Calculated properties

RbCr(C2O4)2·2H2O (C2/m) | r²SCAN+U | effective density of states at the valence band edge at 300 K 4.2e+20 cm⁻³ | valence-band separation Ev1 − Ev2 within the VBM spin channel 0.17 eV | separation of the valence-band edges of the two spin channels 0.28 eV
orthorhombic intermetallic Ba₃Rh₃In (Cmcm) | r²SCAN | unscreened intraband plasma energy 2.44 eV | minimum unscreened ħω_p over polarizations 1.94 eV | lowest plasmon energy 9.75 eV | solar absorptivity of the opaque material 48 % | T_vis of a 10 nm film 27 % | width of the energy range where the principal components of Re ε differ in sign 0.00 eV
Ta8Co (I4/mmm) | r²SCAN | ε2^inter(3 eV) 16 | ε2^inter(5 eV) 13
monoclinic lanthanum vanadium nitride (LaVN₂) (C2) | r²SCAN | net magnetization 0.00 μB/atom